{"formula": "Gd(NO₃)₃·6H₂O", "sg": "P1̄", "xc": "r²SCAN + SOC", "orbital moments (spins along [0.18 −0.04 1], Gd) [μB]": 0.014, "orbital moments (spins along [1 −0.43 0.05], Gd) [μB]": 0.014}
{"formula": "Ti₂Co₂In", "sg": "Immm", "xc": "r²SCAN + SOC", "orbital moments (spins along a, Ti) [μB]": -0.010}
{"formula": "KCrP2S7", "sg": "C2", "xc": "r²SCAN + SOC", "orbital moments (spins along [1 0 0.77], Cr) [μB]": -0.017, "orbital moments (spins along b, Cr) [μB]": -0.017}
{"formula": "Mn₂C", "sg": "Pnnm", "xc": "r²SCAN + SOC", "orbital moments (spins along a, Mn) [μB]": 0.014, "orbital moments (spins along b, Mn) [μB]": 0.013}
{"formula": "Ti₂CoPt", "sg": "P2/m", "xc": "r²SCAN + SOC", "orbital moments (spins along [1 0 −0.06], Co) [μB]": 0.045, "orbital moments (spins along [1 0 −0.06], Pt) [μB]": -0.001, "orbital moments (spins along [0.45 0 1], Co) [μB]": 0.044, "orbital moments (spins along [0.45 0 1], Pt) [μB]": 0.006}
{"formula": "Pb₂MnI₆", "sg": "P3̄1m", "xc": "r²SCAN + SOC", "orbital moments (spins along c, Mn) [μB]": 0.027, "orbital moments (spins along [1 −1 0], Mn) [μB]": 0.028}
{"formula": "Ni₂Rh₄Zn", "sg": "C2/m", "xc": "r²SCAN + SOC", "orbital moments (spins along [1 0 −0.56], Ni) [μB]": 0.059}
{"formula": "MnRh₂As", "sg": "Immm", "xc": "r²SCAN + SOC", "orbital moments (spins along a, Mn) [μB]": 0.023, "orbital moments (spins along a, Rh) [μB]": 0.002, "orbital moments (spins along c, Mn) [μB]": 0.028, "orbital moments (spins along c, Rh) [μB]": 0.007}
{"formula": "MoMn₂GaN", "sg": "P4/mmm", "xc": "r²SCAN + SOC", "orbital moments (spins along c, Mn) [μB]": 0.021, "orbital moments (spins along [110], Mn) [μB]": 0.027}
{"formula": "Sc₂MoFe₃", "sg": "P6₃/mmc", "xc": "r²SCAN + SOC", "orbital moments (spins along c, Fe) [μB]": 0.044, "orbital moments (spins along a, Fe) [μB]": 0.047}
{"formula": "CaMnPH", "sg": "P4/nmm", "xc": "r²SCAN + SOC", "orbital moments (spins along c, Mn) [μB]": 0.008, "orbital moments (spins along a, Mn) [μB]": 0.008}
{"formula": "WMnCo", "sg": "Imma", "xc": "r²SCAN + SOC", "orbital moments (spins along b, Mn) [μB]": 0.016}
{"formula": "Rb₃Mg₂MnCl₉", "sg": "P3̄m1", "xc": "r²SCAN + SOC", "orbital moments (spins along a, Mn) [μB]": 0.005, "orbital moments (spins along [−0.03 −0.06 1], Mn) [μB]": 0.004}
{"formula": "Mg₃MnTe₄", "sg": "P4̄m2", "xc": "r²SCAN + SOC", "orbital moments (spins along c, Mn) [μB]": 0.025, "orbital moments (spins along a, Mn) [μB]": 0.025}
{"formula": "Ca₂LaNi₉", "sg": "R3̄m", "xc": "r²SCAN + SOC", "orbital moments (spins along c, La) [μB]": -0.006, "orbital moments (spins along a, La) [μB]": -0.005}
{"formula": "CuCrZrS₄", "sg": "P2/m", "xc": "r²SCAN + SOC", "orbital moments (spins along b, Cr) [μB]": -0.018, "orbital moments (spins along [1 0 0.14], Cr) [μB]": -0.016}
{"formula": "YNb₂Fe₂", "sg": "I4/mmm", "xc": "r²SCAN + SOC", "orbital moments (spins along c, Fe) [μB]": 0.035, "orbital moments (spins along a, Fe) [μB]": 0.031}
{"formula": "AgAuCr₂Se₄", "sg": "P6̄m2", "xc": "r²SCAN + SOC", "orbital moments (spins along c, Cr) [μB]": 0.014, "orbital moments (spins along a, Cr) [μB]": -0.010}
{"formula": "Ti₃RuSe₆", "sg": "R3̄", "xc": "r²SCAN + SOC", "orbital moments (spins along c, Ru) [μB]": 0.012, "orbital moments (spins along a, Ru) [μB]": 0.006}
{"formula": "FeCoRh", "sg": "I4mm", "xc": "r²SCAN + SOC", "orbital moments (spins along c, Fe) [μB]": 0.055, "orbital moments (spins along c, Rh) [μB]": 0.060, "orbital moments (spins along a, Fe) [μB]": 0.055, "orbital moments (spins along a, Rh) [μB]": 0.068}
{"formula": "CaCo4Zn8", "sg": "I4/mmm", "xc": "r²SCAN + SOC", "orbital moments (spins along c, Ca) [μB]": -0.002, "orbital moments (spins along a, Ca) [μB]": -0.002}
{"formula": "Fe₈Cu", "sg": "I4/mmm", "xc": "r²SCAN + SOC", "orbital moments (spins along a, Cu) [μB]": 0.017}
{"formula": "MgCrIr4Ga2", "sg": "P4/mmm", "xc": "r²SCAN + SOC", "orbital moments (spins along c, Ir) [μB]": -0.008, "orbital moments (spins along a, Ir) [μB]": 0.000}
{"formula": "YFe₂B₂", "sg": "I4/mmm", "xc": "r²SCAN + SOC", "orbital moments (spins along c, B) [μB]": -0.002, "orbital moments (spins along a, Y) [μB]": -0.008, "orbital moments (spins along a, B) [μB]": -0.002}